[r²SCAN] BaGa₂Si₂ (Cmcm): states at the Fermi level = 0.14 per eV per atom
[r²SCAN] Ti6VRu5 (Immm), 99Ru Mössbauer spectrum: mean isomer shift against Ru metal = 0.05 mm/s
[HSE] MnFeSi (Pnma): calculated band gap = 0.00 eV
[r²SCAN] perovskite-type ErRh₃B: states at the Fermi level per eV per atom of its element (Er 5d) = 0.057, states at the Fermi level per eV per atom of its element (Rh 4d) = 0.96, states at the Fermi level per eV per atom of its element (B 2p) = 0.022
[r2SCAN+rVV10 shifted to the HSE06 gap] C6H10Cl2N2 (C2/c): onset of direct absorption at 1 per μm = 5.37 eV, calculated onset above band gap = 0.05 eV, onset of direct absorption at 10 per μm = 5.45 eV, direct absorption at 589 nm = 0.00 per μm, efficiency of an ideal solar cell 0.5 μm thick by direct absorption = 0.0 %
[r²SCAN] La₂Pd₂GeBi (P6̄m2): mean Bader charge (La) = 1.62 e, mean Bader charge (Pd) = -0.87 e, mean Bader charge (Ge) = -0.88 e, mean Bader charge (Bi) = -0.63 e
[r²SCAN] Ca₃Ir₂Ga₄ (C2/m): width of hyperbolic range = 0.00 eV, mean interband ε2 from 800 to 2500 nm = 35
[HSE] TiTaV2O6 (P1): calculated band gap = 2.07 eV
[r2SCAN+U] La₂ScVO₆ (P2₁/c): gap slope with pressure = -9.7 meV/GPa, calculated gap slope with log volume = 1.66 eV, calculated least direct gap slope with log volume = 1.15 eV, log moment slope with log volume = 0.27, hydrostatic bulk modulus = 170 GPa
[r²SCAN] Zr₃GaO (Cmcm): mean interband ε2 from 800 to 2500 nm = 30
[r²SCAN] CrNi₁₅Ge₄ (P4/mmm): states at the Fermi level per eV per atom of its element (Cr 3d) = 0.94, states at the Fermi level per eV per atom of its element (Ni 3d) = 0.66, states at the Fermi level per eV per atom of its element (Ge 4s) = 0.014, states at the Fermi level per eV per atom of its element (Ge 4p) = 0.090
[r²SCAN] CaLaSn₆ (P4/mmm): absorption of a small sphere in water (400 to 700 nm) = 12 μm²/μm³, absorption of a small sphere in water (700 to 1350 nm) = 2.1 μm²/μm³